InVS2Se2 [P3m1] by PBE+D3(BJ) -> density of states N(E) averaged over approximately E_F ± 0.2 eV 0.584 states/eV per atom, spin polarisation near the Fermi level -24.55 %, largest local magnetic moment (spin contribution) 0.777 μB
Al4Mn [R-3m], at 4.5 GPa by GGA-PBE -> density of states N(E) averaged over approximately E_F ± 0.2 eV 0.576 states/eV per atom, spin polarisation near the Fermi level -8.92 %, largest local magnetic moment (spin contribution) 1.823 μB
trigonal WTaSeTe3 [P3m1] by rev-vdW-DF2 -> density of states N(E) averaged over approximately E_F ± 0.2 eV 0.538 states/eV per atom
VFeBr6, 2D sheet by GGA-PBEsol (remark: not the ground state) -> density of states N(E) averaged over approximately E_F ± 0.2 eV 1.480 states/eV per atom, spin polarisation near the Fermi level 12.86 %, largest local magnetic moment (spin contribution) 3.572 μB